First-principles data

Q: What does DFT (r2SCAN) give for Co2RhAl8 (Immm)?
A: The resistivity times mean free path along worst axis is 31.0 ×10⁻¹⁶ Ω m².

Q: What does DFT (r2SCAN) give for Mg2Pd3Si (R-3m)?
A: The resistivity times mean free path along worst axis is 43.7 ×10⁻¹⁶ Ω m².

Q: What does r2SCAN+rVV10 give for NiCo2Se6 (C2/m, no. 12)?
A: The resistivity times mean free path along worst axis is 56.1 ×10⁻¹⁶ Ω m².

Q: What does DFT (r2SCAN) give for Mg4Ga15Al (P4/mmm, no. 123)?
A: The resistivity times mean free path along worst axis is 10.0 ×10⁻¹⁶ Ω m².